First-principles data

With HSE06+D3(BJ), we obtain for TaSn3SSe7 (space group Pm) a formation energy of -0.55 eV/atom.
With r²SCAN, we obtain for Ca3Au6Si5Ge (space group Fmm2) (remark: doubtful: it includes the strain energy of another functional's geometry) a formation energy of -0.51 eV/atom.
With r2SCAN+rVV10, we obtain for a two-dimensional (2D) nanosheet of NbFe₂Te₃ (space group P2₁/m, monoclinic) (1-layer-thick film) (remark: doubtful: it includes the strain energy of another functional's geometry) a formation energy of -0.21 eV/atom.
Calculations on CaAg₂Ga (space group R-3m, rhombohedral) with r2SCAN-L (remark: doubtful: it includes the strain energy of another functional's geometry) yield a formation energy of -0.22 eV/atom.